First-principles data

crystal; case; theory; remark; apparent barrier (transition state vs. separated reactants) [eV]; activation energy from the adsorbed state [eV]
clean (110) facet of W; "reaction [C5H14NSi]* + AlMe3 → Me* + [C5H14NSi]AlMe2* (AlMe3 = trimethylaluminium) at a full inhibitor layer of (dimethylamino)trimethylsilane (bound by SiMe3(NMe2) → SiC5H14N* + ½ H2; 2.0 per nm²), simulation cell cross-section 1.48 nm²"; r²SCAN+rVV10; "not checked against measurements; from a constrained structure, not a true saddle"; -0.36; 0.16